Computed values

1. AuGaTe₃(010) slab (#2), 6.4 Å thick: HISS calculated direct gap Eg,dir 1.039 eV